{"formula": "LaIrAl4", "sg": "Cmcm, no. 63", "xc": "r2SCAN", "density of states at the Fermi energy including spin-orbit interaction [per eV per atom]": 0.34, "atomization energy per atom with SOC [eV per atom]": 4.83}
{"formula": "Tl9CeTe6", "sg": "I4/m, no. 87", "xc": "r2SCAN+rVV10", "electron effective mass [mₑ]": 0.22}
{"formula": "HfPt6Zn", "sg": "P4/mmm, no. 123", "xc": "r2SCAN", "n(Hf 5d) per atom summed over filled states": 3.0, "occupied Hf 5d band center relative to the Fermi level [eV]": -3.75, "n(Pt 5d) per atom summed over filled states": 9.0, "occupied Pt 5d band center relative to the Fermi level [eV]": -3.45, "n(Zn 3d) per atom summed over filled states": 10, "occupied Zn 3d band center relative to the Fermi level [eV]": -7.08}
{"formula": "huntite-type YCr3(BO3)4", "xc": "r2SCAN+U", "electron DOS mass mde [mₑ]": 2.5, "effective density of states at the conduction band edge at 300 K [cm⁻³]": 1e+20, "E(next same-spin CB) − E(lowest CB) [eV]": 0.03, "energy distance to the bottom of the conduction band of opposite spin [eV]": 0.76, "mh* [mₑ]": 3.7, "hole density-of-states effective mass [mₑ]": 3.2}
{"formula": "Ca5Mg4Rh4", "sg": "I4/m, no. 87", "xc": "r2SCAN", "electric field gradient Vzz at Mg [×10²¹ V/m²]": 1.65, "asymmetry parameter of the electric field gradient at Mg": 0.35, "magnitude of CQ(Mg) [MHz]": 7.95, "highest-frequency Mg NQR line [MHz]": 2.33, "electric field gradient Vzz at Rh [×10²¹ V/m²]": 1.40, "asymmetry parameter of the electric field gradient at Rh": 0.10}
{"formula": "Sc5PtZn4", "sg": "P4/mmm", "xc": "r2SCAN", "Im ε_inter at ħω = 0.5 eV": 20, "Im ε_inter at ħω = 0.75 eV": 7.9, "Im ε_inter at ħω = 1 eV": 16, "Im ε_inter at ħω = 1.25 eV": 19, "Im ε_inter at ħω = 1.5 eV": 19, "Im ε_inter at ħω = 2 eV": 14}
{"formula": "Ni3Cu2Ga2", "sg": "C2/m, no. 12", "xc": "r2SCAN", "Im ε_inter at ħω = 0.5 eV": 51, "Im ε_inter at ħω = 0.75 eV": 42, "Im ε_inter at ħω = 1 eV": 36, "Im ε_inter at ħω = 1.25 eV": 26, "Im ε_inter at ħω = 1.5 eV": 21, "Im ε_inter at ħω = 2 eV": 15}
{"formula": "RbYVCl6", "sg": "P-31c, no. 163", "xc": "r2SCAN+U+rVV10 shifted to the HSE06 gap", "n∞": 1.66, "ε∞": 2.77, "refractive index at a wavelength of 589 nm": 1.69, "Δn (long-wavelength limit)": 0.020, "birefringence at a wavelength of 589 nm": 0.023, "Abbe number Vd": 40}
{"formula": "Dy8Rh5C12", "sg": "C2/m, no. 12", "xc": "r2SCAN", "mean atoms-in-molecules (AIM) basin volume for Dy [Å3]": 15.0, "mean atoms-in-molecules (AIM) basin volume for Rh [Å3]": 20.0, "mean atoms-in-molecules (AIM) basin volume for C [Å3]": 11.9}
{"formula": "ZrMnCoSi2", "sg": "I-4m2, no. 119", "xc": "r2SCAN", "n(Si 3p) per atom summed over filled states": 3.1, "occupied Si 3p band center relative to the Fermi level [eV]": -4.07}
{"formula": "K5Bi2F12", "sg": "C2/m, no. 12", "xc": "r2SCAN", "current spin polarisation P [%]": -52}
{"formula": "Hf2N2S", "sg": "Immm, no. 71", "xc": "r2SCAN", "n(Hf 5d) per atom summed over filled states": 2.0, "centre of gravity of the occupied Hf 5d states with respect to the top of the valence band [eV]": -3.52, "n(N 2p) per atom summed over filled states": 4.2, "centre of gravity of the occupied N 2p states with respect to the top of the valence band [eV]": -2.91, "n(S 3p) per atom summed over filled states": 4.8, "centre of gravity of the occupied S 3p states with respect to the top of the valence band [eV]": -2.68}
{"formula": "Ba3V2O7", "sg": "I4/mmm", "xc": "r2SCAN+U", "modulus of elasticity in shear [GPa]": 60.6, "modulus of elasticity in tension [GPa]": 155, "negative ratio of transverse to axial strain": 0.28, "crystallographic density Dx [g/cc]": 6.17, "bulk modulus B [GPa]": 116, "universal anisotropy": 0.60}
{"formula": "Ca3Al2Ge3O12", "sg": "Ia-3d", "xc": "r2SCAN with spin–orbit coupling", "SOC-induced valence-band spin splitting [meV]": 0.00, "valence-band spin-splitting coefficient α [eV Å]": 0.00, "conduction-band spin splitting [meV]": 0.00, "conduction-band spin-splitting coefficient α [eV Å]": 0.00}
{"formula": "RbLiTeO3·2H2O", "sg": "P1, no. 1", "xc": "r2SCAN", "electron effective mass [mₑ]": 1.00}
{"formula": "Nb3WFe8", "sg": "P3m1, no. 156", "xc": "r2SCAN", "Nb 4d projected DOS at the Fermi level (states/eV per Nb atom)": 1.20, "W 5d projected DOS at the Fermi level (states/eV per W atom)": 0.76, "Fe 3d projected DOS at the Fermi level (states/eV per Fe atom)": 0.53}